monoclinic C$_4$H$_9$As$_7$ (P2$_1$/m) / rVV10 / formation energy per atom 0.25 eV per atom